Computed values

- InGaZnO4 (P2/m), vacancy of Ga, with its cations ordered, net spin 1 μB at charge -2 and 0 μB at charge -3: HSE (remark: one charge is never the lowest (negative U); the same atoms are lower as another defect) mass-weighted displacement ΔQ between charge states -2 and -3 3.26 amu^½ Å, largest atom displacement on changing charge state, -2/-3 0.18 angstrom
- m-hafnium oxide, N-on-O substitution (N_{O}), O site surrounded by 3 Hf atoms averaging 2.08 Å away, m_tot(q = +6) = 1 μB, m_tot(q = +5) = 0 μB, q = +5 not in its ground-state configuration: r²SCAN (remark: it has rearranged away from the named sites; an unsure charge correction; one charge would lose its carrier to a band) mass-weighted displacement ΔQ between charge states +6 and +5 3.59 amu^½ Å, largest atom displacement on changing charge state, +6/+5 0.43 angstrom
- diamond cubic Si (Fd-3m), Au on Si's site next to Sb on Si's site, net spin 2 μB at charge 0 and 1 μB at charge -1: DD-r²SCAN (remark: the spin is unsure) mass-weighted displacement ΔQ between charge states 0 and -1 2.70 amu^½ Å, largest atom displacement on changing charge state, 0/-1 0.14 angstrom
- 4H-silicon carbide (P63mc, no. 186), complex formed by a vacancy on the C sublattice and a Cl-on-C substitution (V_{C}–Cl_{C}), hexagonal–hexagonal C site pair, spin magnetic moment per defect of 1 μB at charge 0 and 0 μB at charge -1: HSE mass-weighted displacement ΔQ between charge states 0 and -1 1.02 amu^½ Å, largest atom displacement on changing charge state, 0/-1 0.14 angstrom